Crystal & Symmetry & Case & Functional & Remark & Result \\
\hline
a free-standing (011) film of 8 cation layers cut from polar orthorhombic (Pca21) Hf0.5Zr0.5O2 & - & polar axis c, Hf and Zr in alternate planes, with 1 × (O replaced by 2 Cl) on each face per 37 Å² cell, faces named by its polarization as cut & PBEsol on r²SCAN+rVV10 geometries & not checked against measurements; the film left that phase as it relaxed, and what it became depends on the search; rough, as the bare film leaves this phase & E$_{sub}$ per substitution of 2 Cl for one O on the pristine slab, using HCl and producing H$_{2}$O (negative when energetically favoured) -1.440 eV \\
N_Mo in the outermost atomic layer of Mo(110) & - & off-site relaxation of N & BEEF-vdW on rescaled rev-vdW-DF2 geometries & the same calculation in rev-vdW-DF2 missed its lab check on pure metals; metastable, as the impurity lies lower away from the site & energy change on replacing one molybdenum atom with nitrogen drawn from gaseous NH$_{3}$ less 3/2 H$_{2}$, the removed atom going to solid molybdenum 0.55 eV; E$_{seg}$ (vs. equivalent site 4.4 Å deep, negative when this site is preferred) -2.00 eV \\
non-crystalline HfOF$_{2}$ & - & reaction Hf(CH3)3* + F* + Al(CH3)3(g) → Hf(CH3)4* + AlF(CH3)2(g) at a top Hf atom (originally bonded to 6 F), 1.39 nm² surface cell & RPBE//r²SCAN+rVV10 & not checked against measurements; one site of one small amorphous model & ΔE$_{rxn}$ for the ligand-uptake step 0.94 eV \\
β-Si$_{3}$N$_{4}$(0001) with 6.0 OH and 6.0 NH per nm², after replacing 4.0 OH per nm² by F & - & reaction OH(surface) + HF(g) → F(surface) + H2O(g), 1.50 nm² surface cell & r²SCAN+rVV10 & not checked against measurements; the starting surface has a lower form & average reaction energy from zero to this coverage -0.40 eV; coverage-averaged reaction energy, 2.0 nm⁻² → this coverage -0.39 eV \\
single Pd atom on suspended 1H-MoS$_{2}$ monolayer with a nearest opposite-face pair of S vacancies at 2% biaxial tension & - & - & rev-vdW-DF2 on r²SCAN+rVV10 geometries & not checked against measurements & trans-sheet penetration energy barrier measured from the as-landed position 2.45 eV \\
two-atom system of uncharged Y and Pd in free space & - & lowest state found, E$_{int}$/V$_{nn}$, with V$_{nn}$ the nuclear repulsion energy & scalar-relativistic r²SCAN & not checked against measurements & screening function at an interatomic distance of 2.2 Å -0.000290 \\
(132) twin boundary in C54-phase TiSi$_{2}$ & - & with a the shortest axis and c the longest & r2SCAN & - & radius of the largest empty sphere, measured to the nearest atom center 1.94 Å \\
reaction SiFClBr(g) + e⁻ → SiFCl(g) + Br⁻(g) & - & - & CCSD(T)//ωB97X-D3(BJ) & not checked against measurements & thermodynamic threshold (T = 0 K) -1.29 eV \\
the reaction Me-amd* → CH3NC(CH3)NCH2* + H* on Rh(111) & - & Me-amd: N,N'-dimethylacetamidinate & rev-vdW-DF2 & - & length of the breaking C-H bond in the transition state 1.47 Å; imaginary frequency of the transition state (magnitude, rigid slab) 891 cm^-1; net atomic Bader charges summed over the adsorbate in the transition state -0.25 e; ΔE$_{ZPE}$‡ for the forward reaction -0.16 eV \\
a-InGaO (In:Ga = 1:5) & - & Ga atom (bonded to 4 O; to 5 O without the defect; 2.18 Å from the defect) at an O vacancy holding one H (charge +1; as H on metal; the missing O was bonded to 3 Ga; nearest metals Ga at 1.8 Å, Ga at 1.8 Å, Ga at 2.2 Å, Ga at 3.5 Å and Ga at 3.9 Å) & HSE06 on r²SCAN geometries & such values missed their lab check; a learned potential made the glass; the sign means little, as η is near 1 & C_Q (e²qQ/h) of ⁷¹Ga 11.0 MHz \\
freestanding (101)-oriented tetragonal HfO$_{2}$ (P42/nmc) thin film with a thickness of 5 cation layers & - & indexed with a = 3.6 Å, b = 3.6 Å, c = 5.2 Å, coverage of 1 HCl per 45 Å² on each surface & r²SCAN+rVV10 & not checked against measurements & mean bond length in cation plane 1 from each surface, averaged over both sides 2.140 Å; mean bond length in cation plane 2 from each surface, averaged over both sides 2.143 Å; mean bond length in cation plane 3 from each surface, averaged over both sides 2.146 Å \\
two-atom system of uncharged Zn and Te in free space & - & lowest state found, E$_{int}$/V$_{nn}$, with V$_{nn}$ the nuclear repulsion energy & scalar-relativistic r²SCAN & not checked against measurements & screening function at an interatomic distance of 0.3 Å 0.127; screening function at an interatomic distance of 0.35 Å 0.0994; screening function at an interatomic distance of 0.4 Å 0.0800; screening function at an interatomic distance of 0.45 Å 0.0639; screening function at an interatomic distance of 0.5 Å 0.0505; screening function at an interatomic distance of 0.6 Å 0.0332 \\
gaseous MoCp(OH)2⁻ & - & triplet, anion of: (cyclopentadienyl)dihydroxomolybdenum & ωB97X-D3(BJ) & - & Hirshfeld spin population on each OH ligand 0.09 \\
clean (010)-oriented NiSi surface (Pnma convention, b shorter than a and c) & - & Cl atom (bonded to Ta; Cl-Ta 2.35 Å) of intact adsorbed TaCl5, areal coverage of 0.89 per square nanometer & r²SCAN on r²SCAN+rVV10 geometries & the thin slab distorts; the surface is metastable, as it has a lower form; at best metastable, as a reacted form is lower & net Bader charge of the chlorine atom in the ground state -0.52 e \\
Hf (hafnium metal) & P6$_{3}$/mmc, No. 194 & lanthanum on a hafnium site at an I2-type (0001) stacking fault & RPBE on r²SCAN geometries & not checked against measurements & segregation energy at the site closest to the fault plane (negative = bound) -0.284 eV \\
D03 LaMg$_{3}$ & - & r2SCAN-relaxed structure & r²SCAN + Boltzmann transport with a constant relaxation time & this method missed its lab check on Hall coefficients for a constant mean free path & low-field Hall coefficient R$_{0}$ at T = 295 K -2.99 ×10⁻¹⁰ m³/C \\
the gas-phase reaction In(vinyl)Cl2 → InCl2 + vinyl & - & - & a collision-limit estimate on ωB97M(2)//PBE0-D3(BJ) & not checked against measurements & upper limit of log10 k∞ (k∞ in s⁻¹) at 200 °C -13.9; upper limit of log10 k∞ (k∞ in s⁻¹) at 300 °C -8.2; upper limit of log10 k∞ (k∞ in s⁻¹) at 400 °C -4.1 \\
gaseous CuF(dmap) & - & name: (1-dimethylamino-2-propoxo)fluorocopper & ωB97M-V without VV10//ωB97X-D3(BJ) & not checked against measurements & α$_{iso}$ (static, electronic) 14.5 Å^3 \\
a-InGaZnO (In:Ga:Zn = 10:1:1) & - & O atom (bonded to 4 In; 3.84 Å from the defect) at an O vacancy (charge +2; the missing O was bonded to 2 In and 1 Zn; nearest metals In at 2.1 Å, Zn at 2.2 Å, In at 2.6 Å, In at 3.3 Å and In at 3.4 Å) & HSE06 on r²SCAN geometries & such values missed their lab check; a learned potential made the glass & ¹⁷O quadrupole coupling C_Q (eQV_zz/h) 2.22 MHz \\
bare m-ZrO$_{2}$($\bar{1}$11) with adsorbed NH$_{3}$ & - & undissociated, 0.75 molecules/nm² & HSE06-D3//r²SCAN+rVV10 & - & adsorption energy (negative if bound) -1.30 eV \\
tetragonal (P42/nmc) ZrO2 with Gd on 6.25% of the cation sites, Ga on 6.25% of the cation sites and compensating vacancies on 3.12% of the O sites & - & stress-free, one quasi-random Zr28Gd2Ga2O62 cell & LDA & not checked against measurements & ⟨ε$_{∞}$⟩ 5.40 \\
gaseous As(NiPr2)3 & - & - & PBE0-D3(BJ) & - & As-N bond length (central atom to ligand) 1.854 Å; intrinsic atomic orbital partial charge on the central arsenic 0.86 e; q(As) of the central atom from Bader analysis 1.51 e \\
hexagonal boron nitride & - & Sr$_{B}$ defect & r²SCAN+rVV10 with HSE06 band edges & this method missed its lab check on levels & E$_{ZPL}$ (electron capture, initial charge 0) 3.09 eV; relaxation energy for electron capture in charge state 0 0.62 eV; average phonon energy ⟨ħω⟩ for electron trapping at a defect of charge 0 106 meV; classical electron capture barrier for charge state 0 2.43 eV; emission linewidth at 300 K for electron capture by the 0 charge state 0.62 eV \\
a-InGaZnO (In:Ga:Zn = 3:1:2) & - & O atom (bonded to 3 In and 1 Ga; to 2 In and 1 Ga without the defect; 3.51 Å from the defect) at an O vacancy (charge 0; the missing O was bonded to 1 In, 1 Ga and 2 Zn; nearest metals Ga at 1.7 Å, In at 1.9 Å, Zn at 2.4 Å, Zn at 2.9 Å and Zn at 2.9 Å) & HSE06 on r²SCAN geometries & such values missed their lab check; a learned potential made the glass; includes a lasting rearrangement of the glass & ¹⁷O quadrupole coupling C_Q (eQV_zz/h) -2.58 MHz \\
gaseous SbOCl3⁻ & - & doublet, anion of: trichlorooxoantimony & ωB97X-D3(BJ) & - & energy of zero-point vibrations 0.141 eV; harmonic wavenumber of the lowest-frequency vibration 59 cm^-1; harmonic wavenumber of the highest-frequency mode 834 cm^-1 \\
interstitial O in amorphous In-Zn oxide (In:Zn = 5:1) & - & at a site where it rests at charge 0 as a peroxide ion, with O bonded to In at 2.16 Å, In at 2.24 Å, and O bonded to In at 2.16 Å, In at 2.28 Å & HSE06 & a learned potential made the glass; not checked against measurements, and a related check on crystals missed; the RPA puts such levels lower in energy; one site in one model; includes a lasting rearrangement of the glass & trap depth E$_{c}$ − E$_{t}$ (0/-2) 0.34 eV \\
amorphous Ga-Zn oxide (Ga:Zn = 5:1) & - & O atom (bonded to 3 Ga at 1.86 to 2.00 Å), defect-free, quenched sample 2 & LAK on r²SCAN geometries & such values missed their lab check; a learned potential made the glass & ¹⁷O quadrupole coupling C_Q (eQV_zz/h) 3.94 MHz \\
dissociative (e,2e) ionization of gas-phase Ru(CO)$_{3}$(N$_{2}$) to CO⁺ and neutral Ru(CO)$_{2}$(N$_{2}$) & - & - & r²SCAN-D4//ωB97X-D3(BJ) & not checked against measurements & thermodynamic threshold (T = 0 K) 15.74 eV \\
InGaZnO$_{4}$ (amorphous, low density, 5.24 g/cm³) & - & O atom (bonded to 1 In, 1 Ga and 1 Zn; to 1 In and 2 Ga without the defect; 3.10 Å from the defect) at an O vacancy holding two H (charge +2; as one H on metal and a hydroxyl; the missing O was bonded to 2 Ga and 1 Zn; nearest metals Ga at 1.7 Å, Ga at 1.9 Å, In at 4.0 Å, Ga at 4.0 Å and Zn at 4.2 Å) & r2SCAN & such values missed their lab check; a learned potential made the glass & ¹⁷O quadrupole coupling C_Q (eQV_zz/h) -3.87 MHz; electric field gradient asymmetry parameter 0.77 \\
SiHOH* dissociation into OH* and SiH* on W(110) & - & - & harmonic transition-state theory on rev-vdW-DF2 & this method missed its lab check on barriers & 200 °C forward rate constant, log10(k/s⁻¹) 4.7; 300 °C forward rate constant, log10(k/s⁻¹) 6.0; 400 °C forward rate constant, log10(k/s⁻¹) 7.0; log10 of the reverse reaction rate per site in s⁻¹ at unit coverages and 300 °C 4.8 \\
the gas-phase ion-pair formation e⁻ + WClBr3 → WClBr2⁺ + Br⁻ + e⁻ & - & - & PBE0-D3(BJ)//ωB97X-D3(BJ) & not checked against measurements; a ground state's spin is unsure & thermodynamic threshold (T = 0 K) 8.06 eV \\
the reactant complex of the gas-phase reaction MoOF4 + Si(OH)(OSiH3)3 → Mo(OSi(OSiH3)3)(OH)F4 & - & singlet; second reactant: a molecular model of a lone silanol; surface modeled: silica & PBE0-D3(BJ)//ωB97X-D3(BJ) & not checked against measurements & H$_{rel}$ (298 K, separated reactants as zero) -27.2 kJ mol⁻¹ \\